Simulation summary

Ta2CN in P-6m2 / PBEsol / near-Fermi-level density of states (DOS, window half-width ≈ 0.2 eV): 0.522 states/eV per atom / mean magnitude of the group velocity on the Fermi surface: 3.898 10⁵ m/s
Al2GaAs3 in P3m1, uniaxial [1-100] strain of +1.6%, laterally clamped / MS2 / directional harmonic mean hole mass ⟨1/mh*⟩⁻¹: 0.219 mₑ / E_strained − E_unstrained: 2.588 meV per atom / uniaxial stress (tension positive): 2.236 GPa
Cd2Bi in P63/mmc / MACE-MPA-0 (machine-learned potential) / ΔE (vs. P6/mmm phase): 1.74 meV per atom
2H-SiC, biaxial ε∥ = -0.75%, (0001) plane / LDA / conduction-band effective mass: 0.35 mₑ [experiment: unstrained SiC (6H, P63mc): electron mass = 0.61 m_e]